First-principles data

r2SCAN ΔSCF on r2SCAN+rVV10 geometries gives an O atom (in Cl2H2O2V; bonded to H and V; accepting an H bond from O; one of 2 alike) of the adsorbed product of the step O-VOCl2* + H2O → O-VCl2(OH)2* (earlier: VOCl3 binds at O-H and loses Cl as HCl) on α-cristobalite SiO2(101) surface with 4.9 single silanol groups per nm² (areal coverage of 0.61 per square nanometer) (remark: its lab check passed, but had no case like this; the product may have lower forms) a BE(O 1s) relative to E_vac of the surface prior to adsorption (single-line experimental calibration) of 537.47 eV, an O 1s relative binding energy (substrate line set to zero) of -0.51 eV, an O 1s BE shift from the substrate line (initial-state part only) of 0.41 eV and an O 1s final-state shift vs. the substrate line of -0.92 eV.

PBEsol ΔSCF on r2SCAN+rVV10 geometries gives an O atom (bonded to C, and to Hf of the surface; accepting an H bond from O) of intact adsorbed hexafluoroacetylacetone (enol) on aminated monoclinic HfO2(001), with 3.8 bridging NH2 and 3.8 bridging OH per nm² (coverage 0.95 per nm²) (remark: its lab check passed, but had no case like this; the surface is metastable, as it has a lower form; at best metastable, as a reacted form is lower; a bond of the surface opens) a BE(O 1s) relative to E_vac of the surface prior to adsorption (single-line experimental calibration) of 535.51 eV and an O 1s relative binding energy (substrate line set to zero) of 0.70 eV.

HSE06 ΔSCF on r2SCAN+rVV10 geometries gives a surface O atom (bonded to 2 Ta, and to Al of the adsorbate; 1.9 Å below the adsorbate-free surface's top heavy atom) beside the adsorbed product of the step O-H* + AlCl3 → O-AlCl2* + HCl on Ta2O5 (amorphous, 4.7 surface OH per nm²) (areal coverage of 0.79 per square nanometer) (remark: its lab check passed, but had no case like this; one small patch, and a learned potential made the glass; the surface is metastable, as it has a lower form; the product may have lower forms) a BE(O 1s) relative to E_vac of the surface prior to adsorption (single-line experimental calibration) of 535.28 eV and an O 1s relative binding energy (substrate line set to zero) of -0.03 eV.

r2SCAN ΔSCF on r2SCAN+rVV10 geometries gives a surface O atom (bonded to 2 H and Al; donating an H bond to F, donating an H bond to O; level with the adsorbate-free surface's top heavy atom) beside reacted HF (split into F (with no bond to the surface) and H (on O)) on (3OH + H2O)/AlN(0001) with one adsorbate on each top-layer Al (areal coverage of 1.00 per square nanometer) (remark: its lab check passed, but had no case like this; the slab has an unscreened polarization field; the surface is metastable, as it has a lower form; the slab's own field lowers the top's lines by roughly 0.55 eV against the substrate's; other products may be lower) a BE(O 1s) relative to E_vac of the surface prior to adsorption (single-line experimental calibration) of 537.68 eV.

PBEsol ΔSCF on r2SCAN+rVV10 geometries predicts that a surface O atom (bonded to H and 2 Zn; 0.2 Å above the adsorbate-free surface's top heavy atom; one of 2 alike) beside the adsorbed product of the step O-H* + AlMe2(OiPr) → O-AlMe(OiPr)* + CH4 on hydroxylated w-ZnO(0001) with a bridging OH coverage of 5.6 nm⁻² (areal coverage of 0.92 per square nanometer) (remark: its lab check passed, but had no case like this; the slab has an unscreened polarization field; the slab's own field lowers the top's lines by roughly 0.2 eV against the substrate's; the product may have lower forms) has a BE(O 1s) relative to E_vac of the surface prior to adsorption (single-line experimental calibration) of 534.32 eV and an O 1s relative binding energy (substrate line set to zero) of 0.80 eV.

PBEsol ΔSCF on r2SCAN+rVV10 geometries predicts that a surface O atom (bonded to H and 2 Al, and to In of the adsorbate; donating 2 H bonds to O; level with the adsorbate-free surface's top heavy atom; one of 3 alike) beside intact adsorbed InI3 on hydroxylated (0001) surface of α-Al2O3 with a bridging OH density of 15.3 nm⁻² (areal coverage of 0.73 per square nanometer) (remark: its lab check passed, but had no case like this) has a BE(O 1s) relative to E_vac of the surface prior to adsorption (single-line experimental calibration) of 535.77 eV and an O 1s relative binding energy (substrate line set to zero) of 1.43 eV.

HSE06 ΔSCF on r2SCAN+rVV10 geometries gives a surface O atom (bonded to Ga, and to W of the adsorbate; 0.1 Å below the adsorbate-free surface's top heavy atom) beside the adsorbed product of the step O-H* + WF6 → O-WF5* + HF on GaAs(110) with 1 ML of OH on Ga and 1 ML of H on As (1 ML = one per top-layer atom of that element) (areal coverage of 0.74 per square nanometer) (remark: its lab check passed, but had no case like this; the surface is metastable, as it has a lower form; the product may have lower forms; less sure, as electrons probably drifted into a level that the hole pulls down) a BE(O 1s) relative to E_vac of the surface prior to adsorption (single-line experimental calibration) of 536.58 eV.

HSE06 ΔSCF on r2SCAN+rVV10 geometries gives an O atom (bonded to C and Si of the surface) of adsorbed atomic O on H/4H-SiC(000-1) (1 ML, atop C) (areal coverage of 1.02 per square nanometer) (remark: at best metastable, as a reacted form is lower; a bond of the surface opens) a BE(O 1s) relative to E_vac of the surface prior to adsorption (single-line experimental calibration) of 534.59 eV.